Computed values

* Sn2TiS2Se4 in No. 164: r2SCAN+D3(BJ) density ρ 5.127 g cm⁻³, mean nearest-neighbor separation 2.615 Å, a 3.701 Å, lattice parameter c 18.17 Å, mean Sn-site bond distance (CN = 6) 2.677 Å
* GeIn2Te4 in R-3m: r2SCAN+rVV10 average volume per atom 30.1 Å^3/atom
* ZnIn2SnP4 in No. 121: DFT (PBEsol) C13 54.00 GPa, C33 102.5 GPa, C44 47.67 GPa, Poisson's ratio ν_H in the Hill approximation 0.280, longitudinal wave velocity of the polycrystalline aggregate 5.003 km s⁻¹, polycrystalline transverse sound velocity 2.765 km s⁻¹
* TiW5Si4 in No. 123: r2SCAN meta-GGA near-Fermi-level density of states (DOS, window half-width ≈ 0.2 eV) 0.728 states/eV per atom